Calculated properties

| formula | symmetry | method | remark | highest Γ-point phonon frequency [cm-1] |
|---|---|---|---|---|
| Sc-Ir-Ag compound Sc₆IrAg₅ | Cmmm | DFT-PBEsol | without LO-TO splitting | 249 |
| nickel copper fluoride (NiCuF₆) | R3̄ | DFT-PBEsol | without LO-TO splitting | 572 |
| As4 B2 In3 P1 | Imm2 | PET-OMat-S (machine-learned potential) | without LO-TO splitting | 547 |
| Sr-Pd compound Sr₂Pd | I4/mcm | DFT-PBEsol | without LO-TO splitting | 135 |
| As1 B3 P1 Sb1 | Cm | DFT-PBEsol | without LO-TO splitting | 763 |
| Ag2 Hg1 S3 Si1 Te1 | Cm | DFT-PBEsol | without LO-TO splitting | 494 |
| beryllium zinc sulfide (BeZn₃S₄) | I4̄2m | DFT-PBEsol | without LO-TO splitting | 531 |
| ZrS2I2 | P-1 | rVV10 | without LO-TO splitting | 509 |